perovskite-type PbTiO$_3$, (111) film, 0% epitaxial strain, Cm phase / PBEsol (remark: not checked against measurements) / strain energy relative to the unstrained cell 35.4 meV per formula unit / average in-plane stress (tensile positive) 2.7 GPa
perovskite-type KTaO$_3$, (110) film at 0% biaxial strain, space group Pm-3m / PBEsol (remark: not checked against measurements) / strain energy relative to the unstrained cell 0.0 meV per formula unit / average in-plane stress (tensile positive) 0.0 GPa